DFT results

rutile SnO$_{2}$ (P4$_{2}$/mnm), Sb$_\text{Sn}$-In$_\text{Sn}$ associate, charge +1, spin 1/2, about Cs symmetry, nucleus: Sb with 6 O at 1.96 to 2.01 Å, part of the defect, 5.08 Å from the atom with the most spin / DD-PBE0 on HSE06 geometries / ¹²¹Sb nuclear quadrupole coupling constant 67.9 MHz / atomic spin population (Voronoi partitioning) 0.000 electrons